{"compound": "NiSi2/Si(110) interface, with interfacial Pt", "method": "r2SCAN with HSE06 band edges", "remark": "this method failed its lab check", "φBn [eV]": 0.50, "φBp [eV]": 0.62}